DFT results

1. MgCdSe2 (110) in Pmn2_1, 7.6 Å slab: HSE06@PBE IP 6.1 eV